[PBEsol] RhCuAl2 in C2/m: frequency of the lowest Γ-point optical mode (negative values denote imaginary frequencies) = 133.1 cm⁻¹